Computed values

Formula	Space group	System	Functional	Remark	Result	expt.
NiCl3	R-3, rhombohedral	-	rev-vdW-DF2+SOC	-	maximum local spin moment 0.677 Bohr magnetons; maximum magnitude of the site-projected orbital moment 0.053 Bohr magnetons	-
NbCr2Se5S	Cm, monoclinic	-	HSE06	-	maximum local spin moment 3.032 Bohr magnetons	-
VTe	Cmcm	+2.4% uniaxial strain along [100]	WC	-	maximum local spin moment 1.811 Bohr magnetons	-
Tl2FeFCl3	Immm, orthorhombic	-	vdW-DF2	not the ground state	maximum local spin moment 3.662 Bohr magnetons	-
CrAsSiO	Pmmn	spins up-down-up-down	HSE06	-	maximum local spin moment 3.559 Bohr magnetons	-
CuMnGaS3	P1, triclinic	up-down-up-down spin configuration	HSE06	-	maximum local spin moment 4.410 Bohr magnetons; ΔE vs. the calculation with initially parallel spins -3.035 meV per Mn atom	-
beta-O	R-3m	at 1.5 GPa	rev-vdW-DF2	-	maximum local spin moment 0.813 Bohr magnetons	-
rhombohedral BiFeO3	R3c, rhombohedral	+6.75% [1-100]/[0001] shear strain	PBEsol	-	maximum local spin moment 3.597 Bohr magnetons; strain-induced change in total energy 6.077 meV atom⁻¹; shear component of the stress tensor 2.260 GPa	unstrained BiFeO3 (R3c): ordered moment = 3.8 μB (for Fe, approximate)
UPS	I4/mmm, tetragonal	-	HISS	-	maximum local spin moment 1.848 Bohr magnetons	UPS (ZrSiS type, P4/nmm): ordered moment = 1.6 μB (for U)
C14H20CuF12N2O2	P2/c, monoclinic	pressure: 1.5 GPa	PBEsol+D3	-	maximum local spin moment 0.539 Bohr magnetons	-
La2CrAlO6	P4/mmm, tetragonal	using the Ac2CrAlO6 cell parameters	r2SCAN+rVV10	-	maximum local spin moment 2.478 Bohr magnetons	-
Sr3CoVO6	R-3c, rhombohedral	-	PBE+U	-	maximum local spin moment 2.680 Bohr magnetons	-